Computed values

Ti2NbBi in P4/mmm, (100) surface, ending in 2 Ti over NbBi and, on the other side, ending in NbBi over 2 Ti
functional: r2SCAN
mean surface energy: 1.78 J/m²
mean tensile surface stress averaged over directions: 1.4 N/m

Ba1 C1 O3 in Pmmn, no. 59, interstitial Cu (Cu(i))
functional: r2SCAN with HSE06 band edges
remark: further charges may be stable
unpaired electrons (charge +2): 1
unpaired electrons (charge +1): 0.00
unpaired electrons (charge -1): 0.00

LiNbO3-type MgSnO3(11-20) surface, outermost layer O, subsurface 2 O
functional: r2SCAN
surface energy: 1.79 J/m2

h-BN in P63/mmc, Mg on B's site next to N on B's site
functional: HSE06
remark: Mg_B–N_B(-2) has rearranged away from the named sites; some electrons of Mg_B–N_B(-2) may be the host's own; the host may rearrange around Mg_B–N_B(-2)
net spin moment (charge -2): 1 μB

ordered AgAlTe0.5Se1.5 in C2, no. 5, Ag-site vacancy (V(Ag)), growth conditions giving the lowest defect formation energy
functional: r2SCAN+rVV10 with HSE06 band edges
formation energy with Fermi level at valence band top (charge 0): 1.08 eV
formation energy with Fermi level at valence band top (charge -1): 1.17 eV

zincblende GaP, interstitial Cl (Cl(i)) diffusion, q = +1
functional: HSE06
migration barrier (in all three dimensions): 1.31 eV

MgCd3Cl8 in R-3m
functional: HSE06
calculated layer band gap: 5.58 eV

Ba1 Ca1 P2 Zn1 in Cmc2_1, no. 36, La atom occupying a Ca lattice site (La(Ca))
functional: r2SCAN+rVV10 with HSE06 band edges
transition level above valence band (+1/0): 1.18 eV
transition level below conduction band (+1/0): 0.02 eV

3C-SiC, interstitial Hf (Hf(i)) diffusion, q = +4
functional: RPA+ on r2SCAN's orbitals
remark: r2SCAN's own value at that k-point differs by 0.42 eV from that with the cell's usual sampling, so the defect's levels disperse or its state differs; this method missed its lab check
migration barrier (in all three dimensions): 2.39 eV

Ge1 Pt1 Se1 in Pca2_1, no. 29, Br atom occupying a Se lattice site (Br(Se))
functional: DD-RSH-CAM
remark: further charges may be stable
transition level above valence band (+1/0): 0.65 eV
transition level below conduction band (+1/0): 0.00 eV

SrAu2S2 in I41/amd, Sr vacancy, in the growth that favours it most
functional: r2SCAN+rVV10 with HSE06 band edges
remark: further charges may be stable
formation energy with Fermi level at valence band top (charge 0): 2.75 eV
formation energy with Fermi level at valence band top (charge -1): 2.80 eV
formation energy with Fermi level at valence band top (charge -2): 3.01 eV

Cd2 O3 Zn1 in Imm2, no. 44, native O interstitial (O(i))
functional: r2SCAN with HSE06 band edges
zero phonon line (electron capture at charge +1): 0.64 eV
relaxation energy (electron capture at charge +1): 0.83 eV
mean phonon energy (electron capture at charge +1): 76 meV
classical barrier to nonradiative capture (electron capture at charge +1): 0.01 eV

Zn4B6O13 in I-43m, Mn on Zn's site
functional: r2SCAN with HSE06 band edges
transition level above valence band (+2/+1): 0.56 eV
transition level below conduction band (+2/+1): 4.92 eV
transition level above valence band (+1/0): 1.63 eV
transition level below conduction band (+1/0): 3.85 eV

Sc2O3 in R-3c, (01-12) surface, ending in O over Sc
functional: r2SCAN
filled surface states above valence top: 0.38 eV
tensile surface stress averaged over directions: -0.3 N/m

Al14 Ca11 O32 in C2, no. 5, Si atom occupying an Al lattice site (Si(Al)), Wyckoff position 4c at (0.02, 0.13, 0.29), growth conditions giving the defect its lowest formation energy
functional: r2SCAN with HSE06 band edges
formation energy with Fermi level in mid gap: -1.17 eV

Bi2 O5 Te1 in Aem2, no. 39
functional: HSE06
calculated layer band gap: 3.98 eV